First-principles data

crystal	case	method	remark	initial-state O 1s core-level binding energy shift relative to the O average in the defect-free film [eV]	O 1s binding energy shift in the initial-state approximation, relative to the same atom without the defect [eV]
low-density a-InGaZnO₄ model with ρ = 4.75 g·cm⁻³	O atom (bonded to 1 In, 1 Ga and 1 Zn; 2.76 Å from the defect) at an O vacancy holding two H (charge 0; as two H on metals; the missing O was bonded to 2 In, 1 Ga and 1 Zn; nearest metals In at 2.0 Å, Ga at 2.3 Å, In at 2.5 Å, Zn at 2.5 Å and Zn at 3.4 Å)	r²SCAN	not checked against measurements; a learned potential made the glass; with the core hole its sign may differ	-0.39	0.03